[r2SCAN-D4//ωB97X-D3(BJ)] gas-phase ion-pair formation e⁻ + HfCp(OH) → Hf(OH)⁺ + Cp⁻ + e⁻ (remark: not checked against measurements): thermochemical threshold energy at 0 K = 9.03 eV
[r2SCAN on HSE06 geometries] zinc-blende Si₀.₅Ge₀.₅, silicon-site phosphorus adjacent to a vacant silicon site (P_{Si}–Va_{Si}), an ordered alloy, charge 0, spin 1/2, about C1 symmetry, nucleus: Ge with 3 Si at 2.40 to 2.41 Å, with the most spin (remark: the ground state is unsure): net spin on the atom (in its Voronoi cell) = 0.380 electrons